Simulation summary

With PBE, we obtain for ordered Na0.75Rb0.25F (space group Pm-3m) a cell volume per atom of 17 A^3/atom. Calculations on CuPt (space group P3m1) with CHGNet 0.3.0 (machine-learned potential) yield a cell volume per atom of 14 A^3/atom.